At the DFT-HSE06 level, Al on Ga's site near the interface of amorphous SiO2 on β-Ga2O3(-201) (depth 2.5 Å in β-Ga₂O₃ (from interface 1)) (remark: one site in one model; a metastable level; this method missed its lab check) shows a thermodynamic transition level ε(+1/0) relative to the β-Ga₂O₃ VBM of 0.81 eV. According to HISS, C on O's site with added H near the interface of amorphous Al2O3 on β-Ga2O3(-201) (depth 3.4 Å in β-Ga₂O₃ (from interface 1)) (remark: one site in one model; a metastable level in HSE06; the passivant doesn't stay bonded at the defect; includes a wider rearrangement of the stack; an unsure charge correction; the same calculation in HSE06 missed its lab check) has a thermodynamic transition level ε(+5/+4) relative to the β-Ga₂O₃ VBM of 3.81 eV and a thermodynamic transition level ε(+4/+3) relative to the β-Ga₂O₃ VBM of 2.21 eV.